Simulation summary

[WC] TaV2N [C2/m, monoclinic]: D(E) averaged from about 0.2 eV below to about 0.2 eV above EF = 0.606 states/eV per atom, average electron speed at the Fermi level = 3.089 10⁵ m/s
[PBEsol] CaRh2GaSi [I4mm]: D(E) averaged from about 0.2 eV below to about 0.2 eV above EF = 0.411 states/eV per atom, polycrystalline shear modulus in the Voigt-Reuss-Hill approximation = 57.60 GPa, Hill-averaged Young's modulus = 148.3 GPa, C11 = 187.7 GPa, C12 = 93.96 GPa, C13 = 80.44 GPa
[r²SCAN+SOC] HfMoGe2 [Imm2]: D(E) averaged from about 0.2 eV below to about 0.2 eV above EF = 0.834 states/eV per atom, average electron speed at the Fermi level = 2.394 10⁵ m/s
[HSE06] ScIrCoIn [F-43m, cubic]: D(E) averaged from about 0.2 eV below to about 0.2 eV above EF = 0.144 states/eV per atom, polycrystalline shear modulus in the Voigt-Reuss-Hill approximation = 94.11 GPa, Hill-averaged Young's modulus = 238.3 GPa, C11 = 262.5 GPa, C12 = 123.5 GPa, C44 = 115.3 GPa